At the r2SCAN+U and PBEsol+U level, Bi3FeO7 in P21 shows a strongest infrared line of 215 cm-1, a strongest infrared line's intensity of 1160 km/mol, a total infrared intensity of 11620 km/mol and a highest polar longitudinal frequency of 640 cm-1.
According to r2SCAN+rVV10 and HSE06, MgMnGa4Se8 in P-4 has a strongest infrared line of 238 cm-1, a strongest infrared line's intensity of 671 km/mol, a total infrared intensity of 2935 km/mol and a highest polar longitudinal frequency of 317 cm-1.
According to r2SCAN and HSE06, trigonal BaPdIrO$_{6}$ in P312 has a strongest infrared line of 497 cm-1, a strongest infrared line's intensity of 4989 km/mol, a total infrared intensity of 7901 km/mol and a highest polar longitudinal frequency of 671 cm-1.
According to r2SCAN, orthorhombic gallium antimonate (GaSbO$_{4}$) in Cmmm has a strongest infrared line of 445 cm-1, a strongest infrared line's intensity of 1509 km/mol, a total infrared intensity of 4477 km/mol and a highest polar longitudinal frequency of 796 cm-1.
At the r2SCAN+rVV10 and r2SCAN level, orthorhombic germanium monoxide (GeO) in Pmn2$_{1}$ shows a strongest infrared line of 488 cm-1, a strongest infrared line's intensity of 581 km/mol, a total infrared intensity of 1735 km/mol and a highest polar longitudinal frequency of 705 cm-1.
At the r2SCAN+U+rVV10 and HSE06 level, trigonal cobalt(II) bromide (CoBr$_{2}$) in P$\bar{3}$m1 shows a strongest infrared line of 173 cm-1, a strongest infrared line's intensity of 257 km/mol, a total infrared intensity of 296 km/mol and a highest polar longitudinal frequency of 224 cm-1.
According to r2SCAN, ScTiSbO6 in P-31c has a strongest infrared line of 297 cm-1, a strongest infrared line's intensity of 3114 km/mol, a total infrared intensity of 11461 km/mol and a highest polar longitudinal frequency of 746 cm-1.
According to r2SCAN, CaTi(SO4)3 in R3c has a strongest infrared line of 908 cm-1, a strongest infrared line's intensity of 3964 km/mol, a total infrared intensity of 21343 km/mol and a highest polar longitudinal frequency of 1326 cm-1.
At the r2SCAN level, triclinic NaLuP$_{2}$S$_{6}$ in P$\bar{1}$ shows a strongest infrared line of 595 cm-1, a strongest infrared line's intensity of 663 km/mol, a total infrared intensity of 2827 km/mol and a highest polar longitudinal frequency of 638 cm-1.
At the r2SCAN level, monoclinic barium disilicate shows a strongest infrared line of 1000 cm-1, a strongest infrared line's intensity of 643 km/mol, a total infrared intensity of 5399 km/mol and a highest polar longitudinal frequency of 1182 cm-1.
At the r2SCAN+rVV10 and r2SCAN level, Rb4CdCl6 in R-3c shows a strongest infrared line of 148 cm-1, a strongest infrared line's intensity of 328 km/mol, a total infrared intensity of 1039 km/mol and a highest polar longitudinal frequency of 212 cm-1.
At the r2SCAN level, monoclinic scandium aluminate (ScAlO$_{3}$) in P2$_{1}$/m shows a strongest infrared line of 497 cm-1, a strongest infrared line's intensity of 995 km/mol, a total infrared intensity of 4395 km/mol and a highest polar longitudinal frequency of 905 cm-1.
According to r2SCAN+U and HSE06, Ba2Co2ClF7 in P21/m has a strongest infrared line of 433 cm-1, a strongest infrared line's intensity of 364 km/mol, a total infrared intensity of 2630 km/mol and a highest polar longitudinal frequency of 511 cm-1.
According to r2SCAN+U, rhombohedral La$_{2}$MgNiO$_{6}$ in R$\bar{3}$ has a strongest infrared line of 627 cm-1, a strongest infrared line's intensity of 1681 km/mol, a total infrared intensity of 7716 km/mol and a highest polar longitudinal frequency of 699 cm-1.
At the r2SCAN level, monoclinic strontium germanate (SrGeO$_{3}$) in C2/c shows a strongest infrared line of 781 cm-1, a strongest infrared line's intensity of 475 km/mol, a total infrared intensity of 2805 km/mol and a highest polar longitudinal frequency of 888 cm-1.
According to r2SCAN, monoclinic BaSc$_{2}$Ge$_{3}$O$_{10}$ in P2$_{1}$/m has a strongest infrared line of 690 cm-1, a strongest infrared line's intensity of 1500 km/mol, a total infrared intensity of 12178 km/mol and a highest polar longitudinal frequency of 892 cm-1.
According to r2SCAN, Er2O2(CN2) in P-3m1 has a strongest infrared line of 2140 cm-1, a strongest infrared line's intensity of 3442 km/mol, a total infrared intensity of 7126 km/mol and a highest polar longitudinal frequency of 2236 cm-1.
According to r2SCAN, LaLuO3 in R-3 has a strongest infrared line of 258 cm-1, a strongest infrared line's intensity of 2056 km/mol, a total infrared intensity of 4514 km/mol and a highest polar longitudinal frequency of 575 cm-1.
According to r2SCAN, Sr2TaN3 in C2/c has a strongest infrared line of 742 cm-1, a strongest infrared line's intensity of 1556 km/mol, a total infrared intensity of 6542 km/mol and a highest polar longitudinal frequency of 966 cm-1.
According to r2SCAN and HSE06, tetragonal SnGeMoO$_{6}$ in P4$_{2}$nm has a strongest infrared line of 434 cm-1, a strongest infrared line's intensity of 3066 km/mol, a total infrared intensity of 9193 km/mol and a highest polar longitudinal frequency of 775 cm-1.
According to r2SCAN+rVV10 and r2SCAN, monoclinic Ag$_{2}$Ga$_{2}$Te$_{3}$S in C2 has a strongest infrared line of 321 cm-1, a strongest infrared line's intensity of 542 km/mol, a total infrared intensity of 1531 km/mol and a highest polar longitudinal frequency of 343 cm-1.
According to r2SCAN, orthorhombic barium indate (Ba$_{2}$In$_{2}$O$_{5}$) in Pmm2 has a strongest infrared line of 276 cm-1, a strongest infrared line's intensity of 1206 km/mol, a total infrared intensity of 5971 km/mol and a highest polar longitudinal frequency of 713 cm-1.
At the r2SCAN level, CuAl3P2Se2 in P-4m2 shows a strongest infrared line of 430 cm-1, a strongest infrared line's intensity of 1542 km/mol, a total infrared intensity of 2959 km/mol and a highest polar longitudinal frequency of 485 cm-1.
At the r2SCAN+rVV10 and r2SCAN level, tetragonal CdIn$_{4}$I$_{6}$ in P4/mnc shows a strongest infrared line of 37 cm-1, a strongest infrared line's intensity of 387 km/mol, a total infrared intensity of 1531 km/mol and a highest polar longitudinal frequency of 152 cm-1.